DFT results

| Compound | Case | Method | Remark | Result |
|---|---|---|---|---|
| the gas-phase dissociation WSF⁺ → WS + F⁺ | - | ωB97M-V//ωB97X-D3(BJ) | not checked against measurements; a ground state's spin is unsure | dissociation energy at 0 K 14.89 eV |
| transition state for the gas-phase addition reaction MoO₂Br₂ + CH₃OH → MoO(CH₃O)(OH)Br₂ | on the singlet surface | ωB97X-D3(BJ) | - | magnitude of the imaginary frequency 1368 cm-1; total Hirshfeld charge on the first reactant's atoms -0.02 e |